Al2Te2IBr (No. 8); r2SCAN+rVV10; calculated direct gap Eg^dir: 2.36 eV; calculated electronic band gap Eg with SOC included: 1.96 eV
HfVRh6 (No. 123); DFT-r2SCAN; C11: 460 GPa; C12: 116 GPa; C13: 194 GPa; C33: 391 GPa; C44: 186 GPa; C66: 106 GPa